DFT results

| compound | symmetry | case | functional | result |
|---|---|---|---|---|
| cubic NiCuAl2 | Fm-3m | - | r²SCAN | cell volume per atom 12.2 A^3/atom |
| triclinic La2Be3SiB4O14 | P1 | - | r²SCAN | B_0 150 GPa |
| orthorhombic Nd4Zn12PbSnGe4 | Pmm2 | - | r²SCAN | enthalpy of formation -0.39 eV/atom |
| LiTa2AsTe2 | P63/mmc | - | r²SCAN | cell volume per atom 20.8 A^3/atom |
| Ru2AlGe | Fm-3m | (210) surface | r²SCAN | E_surf 2.28 J/m^2 |
| ScPt2Zn | Fm-3m | - | r²SCAN | enthalpy of formation -0.99 eV/atom |
| Bi2FeTa3O12 | Pc | - | HSE06, on the structure from r2SCAN+U | electronic contribution to the dielectric constant 5.37 |
| Sr2PbSnO6 | P21/c | - | HSE06 | enthalpy of formation -1.98 eV/atom |
| tetragonal ZnScGaS4 (100) surface | I-4 | - | r²SCAN | E_surf 0.52 J/m^2 |
| tetragonal TaVO4 | I41md | - | Boltzmann equation in r2SCAN+U | wave-like tunneling fraction of the lattice thermal conductivity at room temperature from the Boltzmann transport equation with r2SCAN+U 4.52 %; average frequency-normalised phonon broadening at room temperature at the r2SCAN+U level 1.7 % |
| Ge2AsP | P63mc | - | r2SCAN+rVV10 | density ρ 4.50 g/cm3; cohesive energy per atom 3.70 eV/atom; DOS at E_F 0.024 per eV per atom |
| InAlS2 | I-42d | - | r²SCAN | calculated lowest direct bandgap 2.16 eV |